Simulation summary

Crystal & System & Theory & Remark & Result \\
\hline
amorphous Ga-Zn-O with Ga:Zn = 1:2 & O atom (bonded to 4 Zn; 3.18 Å from the defect) at interstitial H (charge -1; as H on metal; nearest metals Ga at 1.7 Å, Zn at 1.7 Å, Ga at 2.6 Å, Zn at 2.9 Å and Zn at 3.3 Å) & HSE06 on r2SCAN geometries & such values missed their lab check; a learned potential made the glass; usually not the lowest form at this charge & C_Q(¹⁷O) -1.40 MHz \\
amorphous 3:2:1 indium-gallium-zinc oxide & O atom (bonded to 2 In and 2 Zn; 3.71 Å from the defect) at an O vacancy holding one H (charge -1; as H on metal; the missing O was bonded to 2 In, 1 Ga and 1 Zn; nearest metals Ga at 1.9 Å, Zn at 2.1 Å, In at 2.2 Å, In at 2.4 Å and In at 3.6 Å) & LAK on r2SCAN geometries & such values missed their lab check; a learned potential made the glass; it may ionize in a larger cell; metals trap two of the electrons, and in HSE06 such forms are almost never as stable as charge +1 & C_Q(¹⁷O) -1.62 MHz \\
amorphous In-Zn-O with In:Zn = 1:1 & O atom (bonded to 2 In and 2 Zn at 1.94 to 2.30 Å), sample 6, generated by quenching, no defect introduced & LAK on r2SCAN geometries & such values missed their lab check; a learned potential made the glass & C_Q(¹⁷O) 1.50 MHz \\
amorphous In-Ga-O with In:Ga = 1:1 & O atom (bonded to 2 In and 1 Ga; 3.64 Å from the defect) at interstitial H (charge +1; as a hydroxyl; nearest metals Ga at 2.5 Å, In at 2.6 Å, In at 2.9 Å, Ga at 3.1 Å and Ga at 3.2 Å) & HSE06 on r2SCAN geometries & such values missed their lab check; a learned potential made the glass & C_Q(¹⁷O) 3.69 MHz \\
amorphous InGaZnO4 (cooled at 3 K/ps) & O atom (bonded to 2 Ga and 1 Zn; to 2 Ga and 2 Zn without the defect; 2.65 Å from the defect) at an O vacancy with one H 2.1 Å away (charge -1; as H on metal; the missing O was bonded to 2 In, 1 Ga and 1 Zn; the metals nearest to the vacant site are In at 1.3 Å, In at 2.1 Å, Ga at 2.3 Å, Zn at 2.7 Å and Ga at 3.4 Å) & r2SCAN meta-GGA & such values missed their lab check; a learned potential made the glass; metals trap two of the electrons, and in HSE06 such forms are almost never as stable as charge +1 & C_Q(¹⁷O) 4.68 MHz; electric-field-gradient (EFG) asymmetry η 0.34 \\
amorphous Ga-Zn-O with Ga:Zn = 2:1 & O atom (bonded to 3 Ga and 1 Zn at 1.90 to 2.05 Å), sample 4, generated by quenching, no defect introduced & r2SCAN with semicore states & such values missed their lab check; a learned potential made the glass & C_Q(¹⁷O) 2.00 MHz \\
amorphous 2:3:1 indium-gallium-zinc oxide & O atom (bonded to 1 In and 2 Ga; to 2 Ga without the defect; 3.26 Å from the defect) at an O vacancy holding one H (charge +1; as H on metal; the missing O was bonded to 1 In, 2 Ga and 1 Zn; nearest metals Ga at 1.8 Å, Zn at 2.2 Å, In at 2.4 Å, Ga at 3.1 Å and Zn at 3.5 Å) & LAK on r2SCAN geometries & such values missed their lab check; a learned potential made the glass; includes a lasting rearrangement of the glass; the sign means little, as η is near 1 & C_Q(¹⁷O) -3.97 MHz \\
amorphous In-Ga oxide (In:Ga = 1:5) & O atom (bonded to 2 In and 1 Ga at 1.84 to 2.17 Å), defect-free, quenched sample 5 & LAK on r2SCAN geometries & such values missed their lab check; a learned potential made the glass & C_Q(¹⁷O) -2.99 MHz \\
amorphous 2:1:3 indium-gallium-zinc oxide & O atom (bonded to 2 Ga and 1 Zn; 3.11 Å from the defect) at an O vacancy holding two H (charge +2; as one H on metal and a hydroxyl; the missing O was bonded to 2 In and 2 Zn; nearest metals In at 2.1 Å, In at 2.2 Å, Zn at 2.6 Å, Zn at 3.1 Å and Zn at 3.2 Å) & r2SCAN meta-GGA & such values missed their lab check; a learned potential made the glass & C_Q(¹⁷O) 5.09 MHz; electric-field-gradient (EFG) asymmetry η 0.69 \\
amorphous Ga-Zn-O with Ga:Zn = 1:1 & O atom (bonded to 2 Ga and 2 Zn; to 2 Ga and 1 Zn without the defect; 3.38 Å from the defect) at an O vacancy (charge +2; the missing O was bonded to 1 Ga and 2 Zn; nearest metals Zn at 1.9 Å, Ga at 2.4 Å, Zn at 2.4 Å, Ga at 2.7 Å and Zn at 2.8 Å) & LAK on r2SCAN geometries & such values missed their lab check; a learned potential made the glass & C_Q(¹⁷O) -1.42 MHz \\
amorphous In-Ga-Zn oxide (In:Ga:Zn = 1:1:2) & O atom (bonded to 2 Ga and 1 Zn; 2.81 Å from the defect) at an O vacancy holding one H (charge +1; as H on metal; the missing O was bonded to 1 Ga and 2 Zn; nearest metals Ga at 1.9 Å, Zn at 1.9 Å, Zn at 2.5 Å, Ga at 3.3 Å and Zn at 3.4 Å) & r2SCAN meta-GGA & such values missed their lab check; a learned potential made the glass & C_Q(¹⁷O) 5.22 MHz; electric-field-gradient (EFG) asymmetry η 0.20 \\
amorphous 1:2:1 indium-gallium-zinc oxide & O atom (bonded to 1 In, 1 Ga and 1 Zn; 3.33 Å from the defect) at an O vacancy (charge 0; the missing O was bonded to 1 In and 2 Ga; nearest metals Ga at 1.5 Å, Ga at 1.8 Å, In at 2.9 Å, In at 2.9 Å and Zn at 3.2 Å) & r2SCAN meta-GGA & such values missed their lab check; a learned potential made the glass & C_Q(¹⁷O) 5.13 MHz; electric-field-gradient (EFG) asymmetry η 0.63 \\
amorphous 2:1:2 indium-gallium-zinc oxide & O atom (bonded to 2 In, 1 Ga and 1 Zn; 2.69 Å from the defect) at an O vacancy (charge +2; the missing O was bonded to 2 In, 1 Ga and 1 Zn; nearest metals Zn at 2.0 Å, Ga at 2.5 Å, In at 2.6 Å, In at 2.7 Å and Ga at 2.8 Å) & r2SCAN meta-GGA & such values missed their lab check; a learned potential made the glass & C_Q(¹⁷O) -2.97 MHz; electric-field-gradient (EFG) asymmetry η 0.65 \\
amorphous In-Zn-O with In:Zn = 2:1 & O atom (bonded to 2 In and 2 Zn; 3.60 Å from the defect) at an O vacancy (charge +2; the missing O was bonded to 3 In and 1 Zn; nearest metals In at 2.3 Å, In at 2.5 Å, In at 2.6 Å, In at 2.8 Å and Zn at 2.9 Å) & HSE06 on r2SCAN geometries & such values missed their lab check; a learned potential made the glass; includes a lasting rearrangement of the glass & C_Q(¹⁷O) -2.49 MHz \\
amorphous In-Ga-Zn oxide (In:Ga:Zn = 1:1:4) & O atom (bonded to 1 Ga and 3 Zn at 1.85 to 2.19 Å), defect-free, quenched sample 5 & r2SCAN with semicore states & such values missed their lab check; a learned potential made the glass & C_Q(¹⁷O) -2.98 MHz \\
amorphous Ga-Zn-O with Ga:Zn = 1:5 & O atom (bonded to 1 Ga and 3 Zn; 3.32 Å from the defect) at interstitial H (charge +1; as a hydroxyl; nearest metals Zn at 2.5 Å, Zn at 2.5 Å, Ga at 2.7 Å, Zn at 2.9 Å and Zn at 3.3 Å) & HSE06 on r2SCAN geometries & such values missed their lab check; a learned potential made the glass; the sign means little, as η is near 1 & C_Q(¹⁷O) -2.73 MHz \\